DFT results

At the DFT (r2SCAN) level, BaZnSi in Pmmm shows an unscreened intraband plasma energy of 2.18 eV, a lowest bare plasma energy over all polarisations of 1.75 eV, a lowest bulk plasmon energy of 10.71 eV, a percentage of solar radiation absorbed by an opaque slab of 58 %, a visible light transmittance of a 10 nm film of 43 % and a width of the photon-energy range with hyperbolic dispersion of 0.00 eV. At the r²SCAN+rVV10 level, trigonal Cs₂TbHoS₄ in P3̄m1 shows a me* of 0.49 m₀.